{"formula": "monoclinic Al3 Cd2 In1 O8", "sg": "Cm, No. 8", "xc": "r2SCAN", "remark": "doubtful: it includes the strain energy of another functional's geometry", "formation energy [eV/atom]": -2.36}
{"formula": "monoclinic Ag1 C1 Li1 O3", "sg": "Pm, No. 6", "xc": "HSE06@PBE", "calculated smallest direct gap [eV]": 4.077}
{"formula": "monoclinic Ag1 Fe3 Ni2 Pt6", "sg": "C2/m, No. 12", "case": "(010) biaxial strain, ε∥ = +2.4%, ε⊥ = 0", "xc": "PBE", "mean distance to the nearest neighbour [Å]": 2.698, "shortest distance from Ni to its first shell of neighbours [Å]": 2.708, "longest distance from Ni to its first shell of neighbours [Å]": 2.855}
{"formula": "tetragonal ordered CoSi0.5Ge0.5", "sg": "P4/mmm, No. 123", "case": "uniaxially strained by -2% along [110]", "xc": "vdW-DF2", "calculated band gap [eV]": 0.00}
{"formula": "Ga2AlBN4", "sg": "P3m1", "case": "at 8 GPa", "xc": "MACE-MPA-0 (machine-learned potential)", "volume [Å³/atom]": 9.6}
{"formula": "tetragonal Al2 O6 Sr1 Zr1", "sg": "P4/mmm, No. 123", "xc": "MACE-MPA-0+D3(BJ) (machine-learned potential)", "lowest optical phonon at the zone centre (negative if imaginary) [cm⁻¹]": -205.7}
{"formula": "ζ-niobium pentoxide", "case": "uniaxially strained by +1.6% along [010]", "xc": "PBEsol", "hole mass (harmonic mean over directions) [m_e]": 2.719, "energy relative to the unstrained cell [meV/atom]": 1.406, "uniaxial stress, positive in tension [GPa]": 2.343}
{"formula": "Sr2CaTi2O7", "sg": "I4mm", "case": "+0.75% uniaxial strain along [001]", "xc": "MACE-MPA-0 (machine-learned potential)", "energy relative to the unstrained cell [meV/atom]": 0.446, "uniaxial stress, positive in tension [GPa]": 1.463}
{"formula": "HfSiTe (hafnium silicon telluride)", "case": "two-dimensional (2D) nanosheet, +2% in-plane biaxial strain", "xc": "optB88-vdW", "remark": "without LO-TO splitting", "highest zone-center phonon frequency [cm-1]": 314}
{"formula": "Ca3CSe", "sg": "Pm-3m", "xc": "rSCAN", "volume [Å³/atom]": 24.0}
{"formula": "monoclinic Bi1 Cu1 Mn2 Se4", "sg": "Cm, No. 8", "case": "uniaxially strained by +1% along [010]", "xc": "PBEsol", "volume [Å³/atom]": 24.0}
{"formula": "monoclinic N1 Se1 Ta1", "sg": "P2_1/c, No. 14", "xc": "r2SCAN", "volume [Å³/atom]": 14.6}